First-principles data

compound, space group, case, functional, remark, electron effective mass [m0], lab value
ordered GaP0.8As0.2, R3m, -, DFT (PBE), -, 0.08, -
Li2NbBiO6, R3, -, GLLB-SC, -, 0.82, -
LiLaW2S8, I-4, -, DFT (PBEsol), -, 0.98, -
HfSn2SiO8, Cmmm, +3% biaxial strain in the (001) plane, revTPSS, -, 0.27, -
phenacite-type Ge3N4, -, -, DFT (PBEsol), -, 0.25, -
ordered AgTa0.5Nb0.5O3, R3, "ε_biax = +4.5% in the (0001) plane, all other strains zero", DFT (PBE), -, 0.54, -
CaH12O6Br2, P321, -, DFT-LDA, -, 0.39, -
LaAgTa2O7, I-4m2, -, DFT (PBEsol), -, 0.50, -
YSc4InN6, C2/m, -, DFT (PBEsol), doubtful, 0.31, -
ScAlO3, R3c, -, WC, doubtful, 2.73, -
ScGaAl2O6, R3, -, PW91, -, 0.48, -
galena (PbS), -, -, r²SCAN+rVV10, -, 0.16, electron mass 0.1 m_e
SnGeO2, Cm, -, rev-vdW-DF2, -, 0.35, -
Ba4GeSeTe4, R3m, -, DFT (PBEsol), -, 0.35, -
ordered In0.4Ga0.2Al0.4N, R3m, -, DFT (PBEsol), -, 0.13, -
Zn6SeTe5, P3m1, -, DFT (r2SCAN), -, 0.17, -
ordered W0.5Mo0.5S0.75Se1.25, P3m1, "ε_biax = +1.5% in the (0001) plane, all other strains zero", PBE+D3(BJ), -, 0.72, -
WMoS4, P-6m2, +2.4% biaxial strain in the (0001) plane, LDA (VWN), -, 0.61, -
Ca2LaRuO6, R-3, -, RPBE, not the ground state, 0.91, -
Ca2SrTi3O9, Amm2, -, DFT (PBEsol), -, 0.65, -
Sc2Sb2S3Te3, Cm, -, PBE+D3(BJ), -, 2.06, -
PbSi5C6, P31m, -, DFT (PBEsol), doubtful, 0.38, -
SrAl2HfO6, R32, -, rVV10, -, 0.64, -
Ga2Al2SiO8, C2/m, (001) plane strained biaxially by -1.6%, DFT (PBE), -, 0.38, -
ordered GdAl0.5Ga0.5O3, Cm, -, DFT (PBEsol), -, 0.42, -
Zr2N2O, I4/mmm, -, DFT (PBE), doubtful, 0.34, -
LuYAl2O6, P-3m1, -, optB88-vdW, -, 0.39, -
ordered AlP0.5As0.5, P3m1, -, r²SCAN+D3(BJ), -, 0.37, -
W2Mo2S7Se, -, "sheet, +1% biaxial strain in its plane", DFT (PBE), -, 0.38, -
t-Se, -, uniaxially strained by -2.25% along [11-20], GLLB-SC, -, 0.22, -
CdGe2I6, P-3m1, "ε_biax = +3% in the (0001) plane, all other strains zero", GLLB-SC, doubtful, 0.35, -
GaAlS3, Cc, -, DFT (PBE), -, 0.39, -